With transition-state theory on r2SCAN+rVV10, we obtain for (1,3-cyclohexadiene)(p-cymene)ruthenium adsorbed on β-Si3N4(0001) surface with OH and NH densities of 6.0 and 6.0 nm⁻², respectively (cell footprint 1.50 nm², gas pressure set to 10 Pa) (remark: not checked against measurements; the slab has a lower form) a lg θeq for molecular adsorption at 250 °C, with no reactions considered of -7.2.
Calculations on tetrakis(dimethylamido)hafnium adsorbed on a full inhibitor layer of bis(dimethylamino)dimethylsilane (bound by SiMe2(NMe2)2 → SiC4H12N* + C2H6N*; 1.1 per nm²) on clean (100)-oriented TiN surface (cell footprint 1.78 nm², gas pressure set to 10 Pa) with transition-state theory on rev-vdW-DF2//r2SCAN+rVV10 (remark: not checked against measurements; with estimated vibrations) yield a lg θeq for molecular adsorption at 250 °C, with no reactions considered of -9.5.
Calculations on RuO4 adsorbed on a full inhibitor layer of 1,3-dimethylimidazol-2-ylidene (bound by IMe → C5H7N2* + ½ H2; 3.4 per nm²) on Cu (111), bare (cell footprint 1.48 nm², gas pressure set to 10 Pa) with transition-state theory on optB88-vdW//r2SCAN+rVV10 (remark: not checked against measurements; the inhibitors move aside, over an unknown barrier; with estimated vibrations) yield a lg θeq for molecular adsorption at 250 °C, with no reactions considered of 0.0.
With transition-state theory on r2SCAN+rVV10, we obtain for HfCl4 adsorbed on a full inhibitor layer of bis(dimethylamino)dimethylsilane (bound by SiMe2(NMe2)2 + H* → SiC4H12N* + C2H7N; 1.9 per nm²), less one molecule per cell, on disordered RuO2 layer on Ru(0001), with 3.8 OH per nm² (a model of ruthenium's native oxide) (1.57 nm² cell, gas at 10 Pa) (remark: not checked against measurements; one patch of a glass that a learned potential made; with estimated vibrations) a lg θeq for molecular adsorption at 250 °C, with no reactions considered of 0.0.
Calculations on bis(ethylcyclopentadienyl)ruthenium adsorbed on a full inhibitor layer of thiophene (bound by thiophene → C4H4S*; 2.5 per nm²), less one molecule per cell, on Ru (0001), bare (cell footprint 1.57 nm², gas pressure set to 10 Pa) with transition-state theory on r2SCAN+rVV10 (remark: not checked against measurements; with estimated vibrations) yield a lg θeq for molecular adsorption at 250 °C, with no reactions considered of -3.5.
With transition-state theory on ωB97M-V//r2SCAN+rVV10, we obtain for H2O adsorbed on a full inhibitor layer of bis(dimethylamino)dimethylsilane (bound by SiMe2(NMe2)2 + H* → SiC4H12N* + C2H7N; 3.1 per nm²) on a-Ta2O5 with an OH site density of 4.7 sites/nm² (cell footprint 1.27 nm², gas pressure set to 10 Pa) (remark: r2SCAN+rVV10 missed its lab check on layers' densities and losses; one patch of a glass that a learned potential made; the slab has a lower form) a lg θeq for molecular adsorption at 250 °C, with no reactions considered of -5.1.
With transition-state theory on r2SCAN+rVV10, we obtain for (cyclopentadienyl)tris(dimethylamido)hafnium adsorbed on a full inhibitor layer of pivalic acid (bound by tBuCOOH + OH* → C5H9O2* + H2O; 2.8 per nm²), less one molecule per cell, on a-SiO2 with an OH site density of 4.1 sites/nm² (cell footprint 1.45 nm², gas pressure set to 10 Pa) (remark: not checked against measurements; one patch of a glass that a learned potential made; the slab has a lower form; with estimated vibrations) a lg θeq for molecular adsorption at 250 °C, with no reactions considered of -6.4.
Calculations on HfCl4 adsorbed on a full inhibitor layer of 3-hexyne (bound by hexyne + H* → C6H11*; 2.8 per nm²), less one molecule per cell, on Cu2O(100) with 5.6 bridging OH per nm² (a model of copper's native oxide) (1.43 nm² cell, gas at 10 Pa) with transition-state theory on optB88-vdW//r2SCAN+rVV10 (remark: not checked against measurements; with estimated vibrations) yield a lg θeq for molecular adsorption at 250 °C, with no reactions considered of -1.3.